First-principles data

Formula, Case, Functional, Remark, Result
InAs (space group F-43m) doped with 5.6×10²⁰ cm⁻³ Mn occupying 3.12% of the In sublattice, "periodically repeated neutral impurity, at the pure host's r2SCAN+rVV10 lattice constants, SOC not included", LAK on r2SCAN geometries, not checked against measurements, "hole–dopant coupling strength (RMS matrix element × cell volume, Δk = 0.52 Å⁻¹, 0.24 eV from the VBM) 97 eV Å³"
F-43m AlAs with [Mg_Al] = 1.4×10²¹ cm⁻³ (6.25% of Al sites), "regularly spaced neutral dopants, constrained to the pristine r2SCAN cell, no SO coupling", LAK on r2SCAN geometries, not checked against measurements, "hole–dopant coupling strength (RMS matrix element × cell volume, Δk = 0.78 Å⁻¹, 0.18 eV from the VBM) 73 eV Å³"
AlAs (space group F-43m) doped with 3.4×10²⁰ cm⁻³ C occupying 1.56% of the As sublattice, "regularly spaced neutral dopants, constrained to the pristine r2SCAN cell, no SO coupling", TASK on r2SCAN geometries, not checked against measurements, "hole–dopant coupling strength (RMS matrix element × cell volume, Δk = 0.48 Å⁻¹, 0.13 eV from the VBM) 6 eV Å³"
AlSb (space group F-43m) doped with 5.4×10²⁰ cm⁻³ Cd occupying 3.12% of the Al sublattice, "periodically repeated neutral impurity, at the pure host's r2SCAN+rVV10 lattice constants, SOC not included", DFT (r2SCAN), not checked against measurements, "hole–dopant coupling strength (RMS matrix element × cell volume, Δk = 0.51 Å⁻¹, 0.21 eV from the VBM) 95 eV Å³"
2H-MoS2 (P63/mmc) with V on 3.12% of the Mo sites (5.8×10²⁰ cm⁻³), "bulk layered crystal, periodic array of neutral dopants, at the undoped r2SCAN+rVV10 lattice, no spin-orbit coupling", TASK on r2SCAN+rVV10 geometries, not checked against measurements, "hole–dopant coupling strength (RMS matrix element × cell volume, Δk = 0.57 Å⁻¹, 0.48 eV from the VBM) 96 eV Å³"
HfS2 (P-3m1) with N on 1.04% of the S sites (3.1×10²⁰ cm⁻³), "bulk layered crystal, periodic array of neutral dopants, at the undoped r2SCAN+rVV10 lattice, no spin-orbit coupling", TASK on r2SCAN+rVV10 geometries, not checked against measurements, "hole–dopant coupling strength (RMS matrix element × cell volume, Δk = 0.50 Å⁻¹, 0.02 eV from the VBM) 18 eV Å³"
F-43m AlSb with [Ge_Sb] = 1.1×10²¹ cm⁻³ (6.25% of Sb sites), "periodically repeated neutral impurity, at the pure host's r2SCAN+rVV10 lattice constants, SOC not included", TASK on r2SCAN geometries, not checked against measurements, "hole–dopant coupling strength (RMS matrix element × cell volume, Δk = 0.72 Å⁻¹, 0.22 eV from the VBM) 56 eV Å³"
Si3Ge (space group P-4m2) in which B replaces 1.04% of the Si atoms (3.8×10²⁰ cm⁻³), "ordered alloy, periodic neutral doping, site next to 4 Si atoms, host r2SCAN lattice (no dopant-induced strain), site symmetry -42m, without spin-orbit coupling", TASK on r2SCAN geometries, "not checked against measurements; another form is close in energy, and other methods may prefer it", "hole–dopant coupling strength (RMS matrix element × cell volume, Δk = 0.49 Å⁻¹, 0.25 eV from the VBM) 15 eV Å³"
InAlP2 (space group P-4m2) in which Mg replaces 3.12% of the Al atoms (3.4×10²⁰ cm⁻³), "ordered alloy, neutral dopants in a periodic supercell, undoped r2SCAN lattice parameters, without SOC", LAK on r2SCAN geometries, not checked against measurements, "hole–dopant coupling strength (RMS matrix element × cell volume, Δk = 0.48 Å⁻¹, 0.17 eV from the VBM) 100 eV Å³"
F-43m GaSb with [Mg_Ga] = 1.1×10²¹ cm⁻³ (6.25% of Ga sites), "periodically repeated neutral impurity, at the pure host's r2SCAN+rVV10 lattice constants, SOC not included", LAK on r2SCAN geometries, not checked against measurements, "hole–dopant coupling strength (RMS matrix element × cell volume, Δk = 0.73 Å⁻¹, 0.32 eV from the VBM) 65 eV Å³"
2H-phase WS2 (P63/mmc) with 3.12% V-for-W substitution (dopant concentration 5.7×10²⁰ cm⁻³), "layered crystal in bulk form, neutral dopant superlattice, r2SCAN+rVV10 cell parameters of the undoped host, SOC excluded", TASK on r2SCAN+rVV10 geometries, not checked against measurements, "hole–dopant coupling strength (RMS matrix element × cell volume, Δk = 0.57 Å⁻¹, 0.52 eV from the VBM) 100 eV Å³"
"Mg-doped 4H-SiC (P6₃mc, 1.3×10²¹ cm⁻³, 2.78% of C sites substituted)", "periodic array of neutral dopants, site beside 4 Si (quasi-cubic), at the undoped r2SCAN lattice, site symmetry 1, no spin-orbit coupling", LAK on r2SCAN geometries, "not checked against measurements; another form is close in energy, and other methods may prefer it", "hole–dopant coupling strength (RMS matrix element × cell volume, Δk = 0.79 Å⁻¹, 0.27 eV from the VBM) 88 eV Å³"